First-principles data

* Si–Ge bond cleavage in SiH2(GeH3)-GeH3 (a cluster model of SiGe) by HF2⁻ in aqueous solution, 4 further explicit waters, etchant at 1 mol/L, an alternative to the lowest path found, associative path: ωB97M-V/C-PCM//B3LYP-D4 (remark: this method missed its lab check; rough, as a constrained structure stands in for a saddle; ωB97M-V's barriers for Ge and SiGe are far above those from measured etch rates) Gibbs free energy of activation ΔG‡ at 25 °C for the greatest climb from the reactants or any previously reached minimum 91.1 kJ/mol
* aqueous cleavage of the Si-O bond of SiH(SiH3)2-OH (a cluster model of silicon) by water (helped by H3PO4), 3 further explicit waters, etchant at 1 mol/L, associative path: LC-ωPBE-D3(BJ)/SMD//B3LYP-D4 (remark: this method missed its lab check) Gibbs free energy of activation ΔG‡ at 25 °C for the greatest climb from the reactants or any previously reached minimum 57.6 kJ/mol, log₁₀(k_TST/s⁻¹) per bond (25 °C, [etchant] = 1 M) 2.7
* breaking of the Si-O bond in a cluster model of SiO2, Si(OH)3-OSiH3, on reaction with H3PO4 in the aqueous phase, 6 further explicit waters, etchant at 1 mol/L, associative path: r²SCAN-D4/SMD//B3LYP-D4 (remark: this method missed its lab check) Gibbs free energy of activation ΔG‡ at 25 °C for the greatest climb from the reactants or any previously reached minimum 67.4 kJ/mol, log₁₀(k_TST/s⁻¹) per bond (25 °C, [etchant] = 1 M) 1.0
* H3PO4-induced splitting of Si(OSiH3)3-OSiH3 (SiO2 model cluster) at its Si–O bond with H3O⁺ as co-reactant under aqueous conditions, 3 further explicit waters, etchant at 1 mol/L, its parts already together, associative path: r²SCAN-D4/SMD//B3LYP-D4 (remark: this method missed its lab check) Gibbs free energy of activation ΔG‡ at 25 °C for the greatest climb from the reactants or any previously reached minimum 87.8 kJ/mol, log₁₀(k_TST/s⁻¹) per bond (25 °C, [preassociated etchant] = 1 M) -2.6
* Si-N bond breaking by H2O, with assistance from H3PO4, in the water-solvated SiF3-NHCH3 cluster model of SiCN, 3 further explicit waters, etchant at 1 mol/L, associative path: r²SCAN-D4/SMD//B3LYP-D4 (remark: this method missed its lab check; ωB97M-V's Si-N barriers are far below those from measured etch rates) Gibbs free energy of activation ΔG‡ at 25 °C for the greatest climb from the reactants or any previously reached minimum 54.3 kJ/mol, log₁₀(k_TST/s⁻¹) per bond (25 °C, [etchant] = 1 M) 3.3
* the aqueous cleavage of the Ge-Si bond of Ge(OH)F2-SiH3 (a cluster model of SiGe) by F⁻, 3 further explicit waters, etchant at 1 mol/L, associative path: ωB97M-V/SMD//B3LYP-D4 (remark: this method missed its lab check; ωB97M-V's barriers for Ge and SiGe are far above those from measured etch rates) Gibbs free energy of activation ΔG‡ at 25 °C for the greatest climb from the reactants or any previously reached minimum 154.7 kJ/mol, log₁₀(k_TST/s⁻¹) per bond (25 °C, [etchant] = 1 M) -14.3, decimal logarithm of the second-order Eyring rate coefficient per bond in dm³ mol⁻¹ s⁻¹ at 25 °C and infinite dilution -13.6
* aqueous cleavage of the Si-H bond of SiH-H on an edge of a ten-atom cage cut from silicon and capped with H, as on a (100) face (a cluster model of silicon) by OH⁻ with N(CH3)4⁺, 3 further explicit waters, etchant at 1 mol/L, its parts already together, associative path: ωB97M-V/C-PCM//B3LYP-D4 (remark: this method missed its lab check; B3LYP-D4 and ωB97M-V disagree, so the saddle may be misplaced) Gibbs free energy of activation ΔG‡ at 25 °C for the greatest climb from the reactants or any previously reached minimum 54.0 kJ/mol, log₁₀(k_TST/s⁻¹) per bond (25 °C, [preassociated etchant] = 1 M) 3.3
* oxidation of the Ge–Ge bond in the germanium cluster model GeH2(GeH3)–GeH3 by HO2⁻ in aqueous solution, 1 further explicit water, etchant at 1 mol/L, one-step oxidation: LC-ωPBE-D3(BJ)/SMD//B3LYP-D4 (remark: this method missed its lab check; with so few waters the barrier may be far off; ωB97M-V's barriers for Ge and SiGe are far above those from measured etch rates) Gibbs free energy of activation ΔG‡ at 25 °C for the greatest climb from the reactants or any previously reached minimum 140.8 kJ/mol, log₁₀(k_TST/s⁻¹) per bond (25 °C, [etchant] = 1 M) -11.9
* aqueous cleavage of the Si-Si bond of Si(NH2)3-SiH3 (a cluster model of silicon-rich nitride) by F⁻, 3 further explicit waters, etchant at 1 mol/L, associative path: DLPNO-CCSD(T)/CBS//B3LYP-D4 plus ωB97M-V/SMD solvation (remark: this method missed its lab check) Gibbs free energy of activation ΔG‡ at 25 °C for the greatest climb from the reactants or any previously reached minimum 66.4 kJ/mol, log₁₀(k_TST/s⁻¹) per bond (25 °C, [etchant] = 1 M) 1.2
* breaking of the In-P bond in a cluster model of InP, InCl2(H2O)-PH2, on reaction with HF in the aqueous phase, 3 further explicit waters, etchant at 1 mol/L, a path on which the metal first binds the new group: PBE0-D3(BJ)/SMD//B3LYP-D4 (remark: this method missed its lab check; the metal has fewer neighbors than in many solids, so may react far more easily than its film; the metal may hold too few waters; ωB97M-V's barriers on metals are below measured ones) Gibbs free energy of activation ΔG‡ at 25 °C for the greatest climb from the reactants or any previously reached minimum 62.8 kJ/mol, log₁₀(k_TST/s⁻¹) per bond (25 °C, [etchant] = 1 M) 1.8
* the aqueous cleavage of the Si-C bond of SiF3-C≡CH (a cluster model of a low-k film, as made or after a plasma) by acid hydrolysis with H3O⁺, 3 further explicit waters, etchant at 1 mol/L, associative path: DLPNO-CCSD(T)/CBS//B3LYP-D4 plus ωB97M-V/SMD solvation (remark: this method missed its lab check; probably too high, as the hydronium must stay beside the bond) Gibbs free energy of activation ΔG‡ at 25 °C for the greatest climb from the reactants or any previously reached minimum 143.5 kJ/mol, log₁₀(k_TST/s⁻¹) per bond (25 °C, [etchant] = 1 M) -12.4
* the aqueous cleavage of the Si-O bond of Si(C(CH3)3)(CH3)2-OSiH3 (a cluster model of a silylated oxide or low-k film) by HF with H3O⁺, 3 further explicit waters, etchant at 1 mol/L, its parts already together, direct path with no adduct: ωB97M-V/C-PCM//B3LYP-D4 (remark: this method missed its lab check) Gibbs free energy of activation ΔG‡ at 25 °C for the greatest climb from the reactants or any previously reached minimum 102.8 kJ/mol, log₁₀(k_TST/s⁻¹) per bond (25 °C, [preassociated etchant] = 1 M) -5.2
* the aqueous cleavage of the B-O bond of B(OH)2-OSi(OH)3 (a cluster model of borosilicate glass) by water, no further explicit waters, etchant at 1 mol/L, direct path with no adduct: r²SCAN-D4/SMD//B3LYP-D4 (remark: this method missed its lab check) Gibbs free energy of activation ΔG‡ at 25 °C for the greatest climb from the reactants or any previously reached minimum 133.4 kJ/mol, log10 k (Eyring, per bond, k in s⁻¹, 25 °C, pure water) -10.6
* breaking of the silicon-silicon bond in SiH2(SiH3)-SiH3 (a molecular model of silicon) by the F⁻ ion in water, 4 further explicit waters, etchant at 1 mol/L, an alternative to the lowest path found, associative path: ωB97M-V/SMD//B3LYP-D4 (remark: this method missed its lab check) Gibbs free energy of activation ΔG‡ at 25 °C for the greatest climb from the reactants or any previously reached minimum 113.9 kJ/mol
* the aqueous oxidation of the Si-Ge bond of Si(OH)3-Ge(GeH3)3 (a cluster model of SiGe) by H2O2, 3 further explicit waters, etchant at 1 mol/L, an alternative to the lowest path found, multistep oxidation: ωB97M-V/SMD//B3LYP-D4 (remark: this method missed its lab check; probably too high, as this functional overestimates saddles with a long O-O bond; ωB97M-V's barriers for Ge and SiGe are far above those from measured etch rates) Gibbs free energy of activation ΔG‡ at 25 °C for the greatest climb from the reactants or any previously reached minimum 103.3 kJ/mol
* aqueous oxidation of the Ge-Ge bond of GeH-Ge at a corner of a ten-atom cage cut from germanium and capped with H, as on a (111) face (a cluster model of germanium) by HO2⁻, 3 further explicit waters, etchant at 1 mol/L, an alternative to the lowest path found, one-step oxidation: r²SCAN-D4/SMD//B3LYP-D4 (remark: this method missed its lab check; ωB97M-V's barriers for Ge and SiGe are far above those from measured etch rates) Gibbs free energy of activation ΔG‡ at 25 °C for the greatest climb from the reactants or any previously reached minimum 74.5 kJ/mol